Calculated properties

## ZnInGaO4 (space group R3m), Fe on In's site, ordered model, charge +1, 4 unpaired electrons, no free-carrier scattering, 1e20 defects/cm³
HSE06 (partly with r²SCAN force constants) + T-matrix and Boltzmann transport results
remark: the same calculation in r2SCAN missed its lab check on dopants that give free carriers; the defect's scattering is probably a little low; leaves out scattering by the defect's spin or reorientation; the change in the bonds probably reaches beyond the atoms calculated; the real, disordered material conducts heat much less well
300 K lattice thermal conductivity k_⊥c: 23.6 W m⁻¹ K⁻¹
κ_L ∥ c at 300 K: 15.8 W m⁻¹ K⁻¹